First-principles data

crystal & symmetry & system & theory & remark & result & experiment \\
\hline
Zn4Se3S & P-43m, #215 & - & revPBE & - & mixing energy relative to ZnS and ZnSe in the F-43m structure 7.389 meV/atom & - \\
CoNiB & Fmmm, #69 & - & PBE & - & magnetic moment 0.22 μB per atom & - \\
GaAlP2 & R3m & (11-20) surface, 3.9 Å film & PBEsol & doubtful: it includes the strain energy of another functional's geometry & surface energy per unit area 0.75 J/m^2 & - \\
InGaS2 & P-3m1, #164 & sheet, 1 ML & HSE06@PBE & doubtful & E_vac − E_CBM 3.83 eV & - \\
wurtzite AlAs & P63mc, #186 & (10-10)-oriented surface, film 17.4 angstroms in thickness & HSE06@PBE & - & ionization potential (IP) 5.73 eV & AlAs (F-43m): ionisation energy 6 eV \\
poitevinite (H2CuSO5) & - & sheet, 2 layers thick & PBE+D3(BJ) & - & ionization potential (IP) 7.00 eV & - \\
2H-SnS2 & - & point defect P_S, +1.6% (0001) epitaxial strain, dopant fraction 1/18 & PBE+D3(BJ) & - & substitution energy E_sub 2.06 eV & - \\
In2Ga3AlN6 & P3m1, #156 & point defect C_N (site 6 of 6), 1 out of 24 & MACE-MPA-0 (machine-learned potential) & - & substitution energy E_sub 2.53 eV & - \\